Simulation summary

DFT (LDA) gives NbSnS₂Se₂ (space group P-6m2) (at 1.5 GPa) (remark: without LO-TO splitting) an ω_max(Γ) of 370 cm^-1.
DFT-PBEsol gives LiLa₂AuO₂Te₂ (space group P-4m2) (+1.5% biaxial strain in the (001) plane, other dimensions held) (remark: without LO-TO splitting) an ω_max(Γ) of 390 cm^-1.
DFT (LDA) predicts that L12 Ni₃Sn (+1.6% uniaxial strain along [001]) (remark: without LO-TO splitting) has an ω_max(Γ) of 270 cm^-1.
DFT-PBEsol predicts that AlNbO₄ (space group I4₁md) (+1.5% shear strain between [001] and [100]) (remark: without LO-TO splitting) has an ω_max(Γ) of 847 cm^-1.
DFT-PBEsol gives Cs₂Al₂As₂S (space group C2/m) (remark: without LO-TO splitting) an ω_max(Γ) of 402 cm^-1.
HISS gives Cd2AsI (space group I-42d) (remark: without LO-TO splitting) an ω_max(Γ) of 254 cm^-1.
DFT-PBEsol gives La₂SbTe (space group R3m) (remark: without LO-TO splitting) an ω_max(Γ) of 152 cm^-1.
DFT-PBEsol gives ZrTaSi (space group P4/nmm) (remark: without LO-TO splitting) an ω_max(Γ) of 358 cm^-1.